Relaxed structures from a DFT study of O on P's site at the In core of the 90° Shockley partial in InP (F-43m)

They can include metastable forms and reference structures, such as a clean host or a free molecule. Learned potentials proposed many of the starting structures, and made any amorphous part.

The defect in the dipole's cell (In288OP287, charge +1), relaxed in r2SCAN:
576
Lattice="20.4103 -20.5032 0.021 22.9027 20.5032 -0.0398 0 0 16.707" pbc="T T T"
P 11.415 -10.651 0.031
P 18.676 -10.675 0.009
In 13.833 -9.762 0.022
In 21.092 -9.825 0.004
P 21.141 -7.264 0.007
P 28.306 -7.274 0.004
P 13.875 -7.175 0.021
In 8.95 -6.366 0.017
In 16.334 -6.398 0.011
In 23.551 -6.402 0.003
In 30.704 -6.436 0.025
P 30.783 -3.869 0.012
P 37.693 -3.929 0
P 8.853 -3.81 0.013
P 16.493 -3.843 0
P 23.697 -3.841 0.001
In 3.969 -2.978 0.009
In 18.938 -2.984 0.007
In 26.105 -2.965 -0.007
P 19.305 -0.442 0.039
In 21.729 0.44 0.002
P 36.875 2.94 -0.006
P 22.058 2.987 -0.001
In 17.397 3.917 -0.008
In 24.48 3.864 -0.007
P 24.595 6.419 -0.002
P 31.883 6.368 0.043
P 17.445 6.453 0.004
In 19.839 7.288 -0.003
In 27.016 7.267 0.003
In 34.305 7.264 -0.002
P 12.651 9.787 -0.013
P 19.843 9.836 0.005
P 27.053 9.829 -0.003
In 15.044 10.625 0.034
In 22.239 10.696 -0.007
In 29.472 10.688 0.01
P 22.185 13.253 -0.013
P 29.441 13.251 -0.012
In 17.393 14.026 -0.002
In 24.59 14.107 -0.019
In 19.639 17.495 -0.031
P 3.53 -0.44 0.052
In 14.717 0.613 0.128
In 31.865 3.787 0.115
P 15.007 13.173 0.09
In 33.185 -3.088 0.29
In 12.074 0.833 0.833
P 33.931 -0.615 0.903
P 36.004 -0.628 1.743
P 12.74 -3.576 1.992
P 30.048 -0.499 2.008
In 25.381 0.446 1.995
In 40.846 0.451 2.038
P 11.414 3.001 2
In 6.767 3.877 2.043
In 9.065 7.268 2.035
In 23.226 17.511 2.05
P 22.841 20.058 2.043
P 17.621 -17.503 2.089
In 20.033 -16.647 2.093
P 19.912 -14.093 2.093
P 27.087 -14.08 2.073
In 15.027 -13.256 2.101
In 22.318 -13.241 2.09
P 15.034 -10.672 2.101
P 22.287 -10.685 2.09
P 29.453 -10.694 2.08
In 31.86 -9.904 2.089
In 17.466 -9.823 2.1
In 24.687 -9.826 2.09
In 10.218 -9.74 2.124
P 31.846 -7.366 2.095
P 17.521 -7.255 2.109
P 24.724 -7.271 2.089
P 10.234 -7.143 2.113
In 19.95 -6.408 2.097
In 27.124 -6.429 2.087
In 12.654 -6.213 2.083
P 27.23 -3.869 2.079
P 5.236 -3.812 2.108
P 20.103 -3.847 2.105
In 36.514 -3.141 2.103
In 22.528 -2.972 2.086
In 29.625 -3.042 2.096
In 7.664 -2.918 2.148
In 15.295 -2.942 2.06
P 22.936 -0.43 2.066
In 4.766 0.433 2.122
P 4.397 2.979 2.069
P 18.48 2.976 2.092
P 25.704 2.993 2.066
In 35.542 3.727 2.081
In 20.884 3.849 2.092
In 28.161 3.829 2.076
In 13.777 3.93 2.056
P 35.506 6.326 2.072
P 20.996 6.405 2.09
P 28.244 6.398 2.085
P 13.838 6.46 2.08
In 16.243 7.256 2.096
In 23.4 7.279 2.088
In 30.677 7.251 2.135
P 16.244 9.8 2.117
P 23.436 9.838 2.085
P 30.711 9.837 2.1
In 18.634 10.659 2.096
In 25.847 10.7 2.085
P 18.585 13.211 2.096
P 25.816 13.262 2.074
In 20.971 14.085 2.078
In 28.232 14.131 2.082
P 20.838 16.642 2.058
In 34.226 -6.542 2.224
P 7.226 -0.384 2.202
P 15.756 -0.434 2.199
In 18.183 0.428 2.156
P 33.031 2.888 2.252
P 34.166 -4.003 2.411
In 32.351 0.418 2.652
In 28.827 0.429 4.04
In 37.082 0.43 3.992
P 26.441 -0.442 4.132
P 39.562 -0.436 4.054
In 1.135 0.434 4.148
P 14.852 2.905 4.128
P 7.913 3.047 4.14
In 39.286 3.844 4.13
In 10.28 3.914 4.145
P 10.271 6.451 4.116
P 24.442 16.648 4.141
In 19.638 17.527 4.134
P 21.229 -17.519 4.178
In 23.626 -16.658 4.179
P 16.273 -14.098 4.181
P 23.506 -14.106 4.177
In 25.901 -13.256 4.172
In 18.696 -13.246 4.18
P 11.42 -10.666 4.199
P 18.678 -10.686 4.182
P 25.857 -10.705 4.175
In 28.254 -9.881 4.171
In 13.83 -9.751 4.176
In 21.092 -9.833 4.179
P 21.143 -7.274 4.18
P 28.252 -7.339 4.177
P 13.862 -7.157 4.163
In 30.663 -6.597 4.189
In 16.32 -6.361 4.192
In 23.549 -6.407 4.175
In 9.055 -6.179 4.203
P 30.642 -4.073 4.168
P 23.691 -3.851 4.171
P 37.703 -3.904 4.205
P 16.432 -3.797 4.204
P 9.137 -3.551 4.205
In 3.944 -2.994 4.184
In 18.903 -2.975 4.188
In 26.096 -2.99 4.165
In 11.761 -2.664 4.188
P 3.542 -0.451 4.168
P 19.33 -0.438 4.241
In 21.77 0.437 4.176
P 29.354 2.949 4.185
P 22.078 2.986 4.169
P 36.847 2.974 4.15
In 17.262 3.792 4.168
In 24.5 3.859 4.157
P 17.386 6.358 4.183
P 24.616 6.422 4.167
P 31.878 6.359 4.245
In 19.785 7.233 4.175
In 34.308 7.246 4.166
In 12.66 7.285 4.169
In 27.036 7.29 4.168
P 12.642 9.821 4.175
P 19.821 9.792 4.179
P 27.088 9.862 4.167
In 15.051 10.611 4.213
In 22.217 10.671 4.172
In 29.511 10.755 4.178
P 22.174 13.23 4.165
P 29.532 13.344 4.163
In 17.394 14.043 4.19
In 24.576 14.092 4.159
In 14.44 0.326 4.262
In 8.447 0.528 4.281
In 31.847 3.777 4.334
P 15.027 13.15 4.266
O 12.481 -0.6 4.407
In 32.927 -3.126 4.491
P 32.25 -0.635 5.129
In 10.978 0.43 5.555
P 30.171 -0.634 5.95
P 36.118 -0.501 6.136
In 40.816 0.436 6.144
In 29.585 -3.129 6.241
P 7.066 -0.411 6.249
In 25.35 0.459 6.246
P 11.47 2.926 6.152
P 4.392 2.983 6.246
In 20.876 3.839 6.249
In 6.77 3.865 6.245
In 13.821 3.864 6.233
In 28.125 3.858 6.246
P 13.834 6.411 6.241
In 9.074 7.259 6.218
P 25.81 13.249 6.244
In 20.972 14.094 6.249
In 28.225 14.115 6.242
P 20.835 16.653 6.225
In 23.224 17.522 6.225
P 22.847 20.072 6.186
P 17.598 -17.514 6.261
In 20.018 -16.661 6.264
P 19.901 -14.103 6.27
P 27.092 -14.087 6.262
In 22.309 -13.251 6.267
In 15.068 -13.214 6.269
P 22.278 -10.693 6.269
P 29.455 -10.698 6.259
P 15.05 -10.644 6.259
In 31.855 -9.883 6.29
In 10.216 -9.755 6.284
In 17.48 -9.814 6.267
In 24.678 -9.834 6.26
P 17.533 -7.254 6.264
P 24.71 -7.28 6.266
P 31.846 -7.343 6.301
P 10.233 -7.163 6.282
In 27.112 -6.457 6.268
In 19.959 -6.407 6.267
In 12.667 -6.282 6.268
P 20.111 -3.852 6.263
P 27.193 -3.902 6.265
P 5.221 -3.833 6.262
P 12.762 -3.687 6.316
In 22.533 -2.979 6.261
In 36.506 -3.049 6.277
In 7.636 -2.912 6.253
In 15.266 -2.923 6.337
P 22.939 -0.438 6.259
In 4.674 0.43 6.262
In 18.074 0.434 6.3
P 18.464 2.972 6.255
P 25.685 3.003 6.255
In 35.634 3.849 6.28
P 20.994 6.398 6.259
P 28.231 6.418 6.264
P 35.554 6.411 6.256
In 16.231 7.241 6.273
In 23.399 7.268 6.252
In 30.662 7.273 6.308
P 16.241 9.789 6.298
P 23.435 9.828 6.256
P 30.702 9.849 6.273
In 18.634 10.646 6.267
In 25.846 10.688 6.253
P 18.593 13.197 6.267
In 34.237 -6.532 6.369
P 15.599 -0.382 6.412
P 33.215 2.943 6.433
P 34.19 -3.988 6.487
In 33.84 0.466 6.824
P 10.608 -0.451 8.003
In 29.124 0.436 8.192
In 37.356 0.406 8.169
In 25.898 -13.211 8.333
P 25.876 -10.661 8.346
In 28.281 -9.831 8.345
P 13.892 -7.218 8.332
In 26.105 -2.964 8.345
In 11.27 -2.911 8.306
P 39.742 -0.452 8.276
P 19.339 -0.449 8.332
P 26.637 -0.434 8.259
In 1.124 0.428 8.335
In 21.75 0.441 8.325
P 36.874 2.94 8.346
P 7.941 2.975 8.316
P 22.062 2.988 8.341
P 29.388 2.977 8.312
P 15.005 3.104 8.338
In 10.314 3.842 8.251
In 24.482 3.865 8.34
In 39.288 3.858 8.323
P 10.268 6.397 8.285
P 24.596 6.42 8.348
In 12.655 7.244 8.33
In 34.304 7.258 8.348
P 12.649 9.784 8.34
P 27.052 9.828 8.349
In 22.239 10.697 8.345
P 29.44 13.249 8.341
P 22.187 13.254 8.339
In 24.591 14.108 8.332
P 24.461 16.665 8.313
In 19.638 17.495 8.321
P 21.222 -17.521 8.351
In 23.619 -16.658 8.351
P 16.276 -14.085 8.362
P 23.513 -14.1 8.352
In 18.698 -13.237 8.36
P 11.415 -10.66 8.378
P 18.674 -10.676 8.361
In 13.84 -9.792 8.355
In 21.09 -9.825 8.358
P 21.14 -7.265 8.361
P 28.306 -7.276 8.356
In 8.95 -6.367 8.377
In 16.338 -6.403 8.359
In 23.55 -6.402 8.356
In 30.704 -6.436 8.378
P 16.502 -3.85 8.368
P 30.782 -3.869 8.365
P 37.693 -3.93 8.353
P 8.853 -3.814 8.369
P 23.698 -3.84 8.352
In 3.971 -2.977 8.355
In 18.942 -2.986 8.359
P 3.559 -0.436 8.377
In 8.221 0.409 8.351
In 17.377 3.905 8.355
P 17.444 6.445 8.361
P 31.881 6.365 8.393
In 19.835 7.285 8.352
In 27.017 7.267 8.355
P 19.844 9.835 8.358
In 15.043 10.623 8.386
In 29.47 10.687 8.364
P 15.007 13.171 8.442
In 17.392 14.025 8.35
In 31.863 3.784 8.467
In 33.185 -3.089 8.644
In 14.555 0.593 8.567
P 33.929 -0.615 9.257
In 12.068 0.585 9.803
P 36.002 -0.627 10.097
P 12.759 -3.731 10.307
In 25.384 0.445 10.343
P 17.621 -17.501 10.441
In 20.034 -16.646 10.441
P 19.912 -14.092 10.445
P 27.085 -14.06 10.411
In 22.319 -13.241 10.439
P 22.286 -10.684 10.443
P 29.456 -10.701 10.424
In 31.86 -9.903 10.441
In 24.687 -9.826 10.438
P 31.846 -7.365 10.448
P 24.722 -7.27 10.442
In 27.123 -6.428 10.44
In 12.672 -6.308 10.396
P 27.228 -3.868 10.432
In 22.531 -2.97 10.438
In 29.623 -3.041 10.449
In 15.283 -2.934 10.424
P 30.042 -0.498 10.363
P 22.941 -0.428 10.404
In 40.85 0.453 10.384
P 4.393 2.978 10.415
P 11.428 3.021 10.366
P 18.51 2.982 10.439
P 25.704 2.992 10.416
In 35.54 3.724 10.434
In 28.16 3.825 10.427
In 6.753 3.901 10.37
In 13.785 3.94 10.398
In 20.902 3.857 10.439
P 35.504 6.322 10.424
P 21.006 6.412 10.441
P 28.24 6.393 10.436
P 13.843 6.472 10.436
In 9.075 7.257 10.366
In 16.247 7.265 10.448
In 23.407 7.282 10.44
P 23.437 9.841 10.437
In 18.638 10.664 10.448
In 25.847 10.699 10.437
P 18.587 13.216 10.449
P 25.812 13.261 10.426
In 20.973 14.088 10.43
In 28.227 14.127 10.432
P 20.84 16.645 10.41
In 23.227 17.514 10.399
P 22.847 20.061 10.379
In 15.026 -13.261 10.454
P 15.033 -10.68 10.451
In 10.212 -9.764 10.474
In 17.464 -9.829 10.453
P 17.521 -7.262 10.46
P 10.23 -7.177 10.462
In 19.948 -6.408 10.45
P 5.222 -3.816 10.46
P 20.107 -3.847 10.456
In 36.514 -3.14 10.456
In 7.644 -2.922 10.49
P 7.231 -0.382 10.549
P 15.917 -0.449 10.476
In 4.777 0.432 10.457
In 18.286 0.427 10.464
In 30.673 7.24 10.487
P 16.247 9.809 10.47
P 30.704 9.822 10.452
In 34.227 -6.541 10.577
P 33.029 2.886 10.605
P 34.166 -4.002 10.765
In 32.346 0.417 11.005
P 12.334 -0.44 12.184
In 37.085 0.431 12.345
P 39.567 -0.433 12.404
In 28.82 0.427 12.397
P 21.223 -17.518 12.529
In 23.621 -16.658 12.525
P 16.271 -14.093 12.54
P 23.506 -14.105 12.527
In 18.696 -13.246 12.534
In 25.9 -13.249 12.516
P 18.676 -10.686 12.538
P 25.856 -10.699 12.525
In 28.256 -9.882 12.516
In 13.832 -9.769 12.535
In 21.091 -9.832 12.533
P 21.14 -7.272 12.536
P 28.253 -7.34 12.527
P 13.862 -7.184 12.519
In 30.663 -6.596 12.542
In 16.315 -6.375 12.543
In 23.547 -6.407 12.53
P 30.642 -4.072 12.522
P 16.441 -3.812 12.547
P 23.689 -3.849 12.527
In 3.936 -2.99 12.536
In 18.908 -2.972 12.537
In 26.094 -2.989 12.519
In 11.638 -2.896 12.456
P 3.53 -0.448 12.499
P 26.431 -0.439 12.49
In 1.126 0.435 12.491
In 14.718 0.409 12.535
In 21.807 0.438 12.53
P 29.35 2.947 12.54
P 14.927 2.974 12.471
P 22.09 2.989 12.52
P 36.847 2.976 12.504
P 7.869 3.122 12.486
In 17.317 3.836 12.516
In 39.286 3.848 12.485
In 10.267 3.937 12.461
In 24.507 3.859 12.51
P 17.411 6.391 12.534
P 24.617 6.421 12.52
P 10.262 6.475 12.469
In 34.306 7.238 12.52
In 12.657 7.29 12.52
In 19.807 7.253 12.527
In 27.035 7.282 12.522
P 12.644 9.827 12.528
P 19.829 9.807 12.532
P 27.079 9.851 12.52
In 22.224 10.679 12.526
In 29.501 10.733 12.531
P 22.175 13.236 12.518
P 29.508 13.315 12.515
In 17.396 14.046 12.543
In 24.576 14.094 12.512
P 24.436 16.649 12.495
In 19.64 17.529 12.487
P 11.419 -10.678 12.553
In 9.027 -6.239 12.551
P 37.705 -3.901 12.558
P 9.064 -3.63 12.553
P 19.383 -0.442 12.581
P 31.875 6.353 12.599
In 15.053 10.616 12.565
P 15.029 13.155 12.619
In 8.298 0.602 12.677
In 31.845 3.773 12.688
In 32.927 -3.125 12.845
P 32.248 -0.635 13.483
In 10.793 0.586 13.888
P 30.169 -0.633 14.305
P 36.121 -0.499 14.49
In 40.817 0.437 14.498
P 11.43 3.011 14.534
P 22.848 20.075 14.539
P 17.598 -17.513 14.615
In 20.018 -16.66 14.619
P 19.903 -14.102 14.624
P 27.079 -14.059 14.622
In 22.312 -13.252 14.62
In 15.066 -13.206 14.632
P 22.28 -10.694 14.623
P 29.453 -10.684 14.613
P 15.044 -10.634 14.632
In 31.857 -9.88 14.642
In 10.214 -9.766 14.638
In 17.478 -9.813 14.625
In 24.68 -9.836 14.615
P 17.528 -7.252 14.623
P 24.71 -7.282 14.62
P 10.23 -7.177 14.636
In 27.113 -6.459 14.62
In 19.954 -6.404 14.624
In 12.67 -6.304 14.629
P 27.193 -3.903 14.618
P 5.201 -3.844 14.616
P 20.108 -3.847 14.619
P 12.749 -3.717 14.638
In 29.585 -3.129 14.596
In 22.533 -2.976 14.618
In 36.507 -3.048 14.63
In 7.61 -2.921 14.613
P 6.962 -0.434 14.616
P 22.93 -0.434 14.638
In 4.595 0.427 14.626
In 18.164 0.434 14.648
In 25.344 0.459 14.612
P 4.369 2.984 14.603
P 18.49 2.98 14.608
P 25.683 3.003 14.614
In 20.897 3.845 14.604
In 6.734 3.9 14.596
In 13.816 3.86 14.563
In 28.124 3.855 14.603
In 35.635 3.851 14.635
P 13.837 6.412 14.591
P 21.002 6.403 14.613
P 28.23 6.416 14.62
P 35.554 6.413 14.613
In 16.232 7.248 14.621
In 9.063 7.276 14.564
In 23.406 7.27 14.607
P 23.434 9.829 14.611
P 30.699 9.842 14.627
In 18.636 10.65 14.62
In 25.845 10.684 14.608
P 18.594 13.201 14.621
P 25.803 13.244 14.599
In 20.973 14.096 14.604
In 28.216 14.105 14.596
P 20.835 16.655 14.58
In 23.223 17.524 14.581
P 31.847 -7.34 14.655
In 34.238 -6.53 14.723
In 15.259 -2.938 14.656
P 15.714 -0.405 14.724
In 30.661 7.268 14.664
P 16.243 9.795 14.652
P 34.191 -3.986 14.841
P 33.216 2.944 14.787
In 33.841 0.466 15.176
P 10.453 -0.499 16.236
In 29.125 0.437 16.548
In 37.358 0.407 16.523
In 11.271 -2.914 16.615
P 39.745 -0.452 16.631
P 26.637 -0.435 16.619
In 10.271 3.916 16.614
P 21.217 -17.521 16.71
In 23.613 -16.657 16.714
P 16.277 -14.084 16.719
P 23.511 -14.099 16.71
In 18.7 -13.236 16.715
In 25.896 -13.211 16.706
P 25.877 -10.662 16.707
In 28.28 -9.83 16.702
In 1.102 0.427 16.704
In 8.114 0.434 16.689
P 7.919 2.997 16.66
P 29.389 2.979 16.668
P 15.014 3.135 16.686
In 39.289 3.859 16.678
P 10.257 6.449 16.651
In 12.662 7.249 16.678
P 24.459 16.663 16.67
